Simulation summary

We ran PET-OMAD-S (machine-learned potential) on ordered InTe0.5S0.5 in Pmn21, No. 31 and found that its enthalpy of formation is -0.36 eV atom⁻¹.

We ran rMS-RPBEl on Hf4NiAl in I422 and found that its enthalpy of formation is -0.25 eV atom⁻¹.

We ran rVV10 on Ti2S2SeTe in P3m1, No. 156 and found that its enthalpy of formation is -1.16 eV atom⁻¹.

We ran AM05 on Sr2NiCuSb2 in P-6m2 and found that its enthalpy of formation is -0.64 eV atom⁻¹.

We ran hybrid DFT (HSE06) on Sc2NbB6 (scandium niobium boride) in P6/mmm, No. 191 (remark: doubtful: it includes the strain energy of another functional's geometry) and found that its enthalpy of formation is -0.99 eV atom⁻¹.

We ran hybrid DFT (HSE06) on Ca4TeSI2 in P2/m, No. 10 and found that its enthalpy of formation is -1.56 eV atom⁻¹.

We ran rSCAN on ZrAuAl in F-43m and found that its enthalpy of formation is -0.65 eV atom⁻¹.

When intermetallic AgTaWMo in Pmmm, No. 47 is calculated with DFT (r2SCAN), the enthalpy of formation is 0.40 eV atom⁻¹.

We ran r2SCAN-L on BaCd2PtSi in I4mm and found that its enthalpy of formation is -0.51 eV atom⁻¹.

When intermetallic MgAuZn2 in P4/mmm, No. 123 is calculated with hybrid DFT (HSE06), the enthalpy of formation is -0.25 eV atom⁻¹.

When intermetallic Ca2Ga3Zn in Cm, No. 8 is calculated with DFT-PBEsol, the enthalpy of formation is -0.51 eV atom⁻¹.

When BaCaSb2N2 in P-4m2, No. 115 is calculated with DFT (LDA), the enthalpy of formation is -0.50 eV atom⁻¹.

We ran DFT-PBEsol on MoCrB2 (molybdenum chromium boride) in Amm2, No. 38 and found that its enthalpy of formation is -0.53 eV atom⁻¹.

When PdNiIn2 in P4/mmm is calculated with DFT (r2SCAN), the enthalpy of formation is -0.34 eV atom⁻¹.

We ran DFT-PBEsol on intermetallic TaNb5Mo4Rh2 in I4/mmm, No. 139 and found that its enthalpy of formation is -0.21 eV atom⁻¹.

We ran mBEEF on SnPb3Se3Te in R3m, No. 160 and found that its enthalpy of formation is -0.36 eV atom⁻¹.

We ran mBEEF on CdZnTe2 in Cm (remark: doubtful: it includes the strain energy of another functional's geometry) and found that its enthalpy of formation is -0.53 eV atom⁻¹.

When Be2Zn3S4Te in R3m, No. 160 is calculated with PET-OMAD-S (machine-learned potential), the enthalpy of formation is -0.74 eV atom⁻¹.

When intermetallic RhNi2Mg3 in P4/mmm, No. 123 is calculated with DFT-PBEsol, the enthalpy of formation is -0.21 eV atom⁻¹.

We ran hybrid DFT (HSE06) on InGa6P5As2 in R3m and found that its enthalpy of formation is -0.45 eV atom⁻¹.

When ordered SnSe0.6Te0.4 in C2/m, No. 12 is calculated with DFT-PBEsol, the enthalpy of formation is -0.38 eV atom⁻¹.

We ran MACE-MPA-0 (machine-learned potential) on ZnSiPAs in Cc, No. 9 and found that its enthalpy of formation is -0.27 eV atom⁻¹.

We ran PET-OMAD-S (machine-learned potential) on intermetallic Mg2ScPb in P4/mmm, No. 123 and found that its enthalpy of formation is -0.28 eV atom⁻¹.

We ran DFT (r2SCAN) on ordered GeS0.2Se0.8 in C2/m, No. 12 and found that its enthalpy of formation is -0.14 eV atom⁻¹.

We ran hybrid DFT (HSE06) on Li2SnF6 in P-31m and found that its enthalpy of formation is -2.86 eV atom⁻¹.

When intermetallic ZrPdAuSn in F-43m, No. 216 is calculated with AM05, the enthalpy of formation is -0.58 eV atom⁻¹.

When IrTaO4 in I41md is calculated with AM05 (remark: doubtful: it includes the strain energy of another functional's geometry), the enthalpy of formation is -1.79 eV atom⁻¹.

We ran DFT (r2SCAN) on ordered In0.5Ga0.5S in I4/mcm, No. 140 and found that its enthalpy of formation is -0.73 eV atom⁻¹.

When SrMgAg2Si2 (strontium magnesium silver silicide) in P-3m1, No. 164 is calculated with BLYP+SOC (remark: doubtful: it includes the strain energy of another functional's geometry), the enthalpy of formation is -0.17 eV atom⁻¹.

We ran r2SCAN+SOC on intermetallic BaSrPd2Ga2 in P-3m1, No. 164 and found that its enthalpy of formation is -0.66 eV atom⁻¹.

When intermetallic W2Mo2Ru3Pt in Cmm2, No. 35 is calculated with PET-OMat-S (machine-learned potential), the enthalpy of formation is -0.07 eV atom⁻¹.

We ran DFT-PBEsol on Hf6C2O in P-31m and found that its enthalpy of formation is -1.04 eV atom⁻¹.